Calculated properties

Within r²SCAN, Co6Si2B [No. 189] is found to have a volume of 10.0 Å3/atom.

Sr6FeIr2O12 [C2/m] was studied in r2SCAN+U, where its elastic tensor component C46 equals 0.0 GPa.

GaIn10Mg4 [No. 87] was studied in r²SCAN, where its N_5s(E_F) of In in states/(eV·In atom) equals 0.096, its N_5p(E_F) of In in states/(eV·In atom) equals 0.41, its N_4s(E_F) of Ga in states/(eV·Ga atom) equals 0.096 and its N_4p(E_F) of Ga in states/(eV·Ga atom) equals 0.24.

Rh4YLa2Ge3 [No. 115] was studied in r²SCAN, where its average partial charge on lanthanum by Bader partitioning equals 1.55 e, its average partial charge on yttrium by Bader partitioning equals 1.53 e, its average partial charge on rhodium by Bader partitioning equals -0.95 e and its average partial charge on germanium by Bader partitioning equals -0.28 e.

Within HSE06, Te2Se [No. 186] is found to have a computed E_g^dir of 0.85 eV, a computed E_gap with SO coupling of 0.41 eV and a computed minimum vertical band gap in the presence of SOC of 0.49 eV.

TlLiK2Sb2 [No. 72] was studied in r2SCAN+rVV10, where its D(E_F) equals 0.078 per eV per atom.

ZnPd12Fe6 [No. 148] was studied in r²SCAN, where its D(E_F) equals 0.61 per eV per atom.

Within r²SCAN, Al3RhGd3Ge2 [No. 189] is found to have a dip position in the reflection spectrum of 480 nm and a reflectance at the dip of 47 %.

Within r2SCAN+rVV10, RbSrAsCl6 [P312] is found to have a volume of 32.5 Å3/atom.

PdCuSe4 [No. 12] was studied in r²SCAN, where its N_3d(E_F) of Cu in states/(eV·Cu atom) equals 0.21, its N_4d(E_F) of Pd in states/(eV·Pd atom) equals 0.22 and its N_4p(E_F) of Se in states/(eV·Se atom) equals 0.41.

AgNa6Cl8 [No. 225] was studied in r²SCAN, where its dip position in the reflection spectrum equals 520 nm and its reflectance at the dip equals 3 %.

Within r2SCAN+rVV10, SbI5Cl6 [P-1] is found to have a Sb 5s electron count per atom (filled states) of 1.3, a VBM-referenced center of mass of the occupied Sb 5s partial DOS of -11.19 eV, a Sb 5p electron count per atom (filled states) of 2.2, an I 5p electron count per atom (filled states) of 4.9, a VBM-referenced center of mass of the occupied I 5p partial DOS of -1.96 eV and a Cl 3p electron count per atom (filled states) of 5.4.